First-principles data

Compound; Symmetry; Functional; Enthalpy of formation [eV per atom]
La₃Mg₄Ag₂; #189; r2SCAN meta-GGA; -0.2
AlB3O6; C2221; DFT (PBE); -2.5
KPtAu; #74; r2SCAN meta-GGA; -0.3
NbVNi₂B₂; #11; r2SCAN meta-GGA; -0.6